| Crystal | Space group | Method | Remark | Mixing enthalpy with respect to F4̄3m ScPtSb and F4̄3m ScNiSb [meV/atom] |
|---|---|---|---|---|
| Sc₄NiPt₃Sb₄ | P4̄3m, cubic | hybrid DFT (HSE06) | doubtful: it includes the strain energy of another functional's geometry | 11.16 |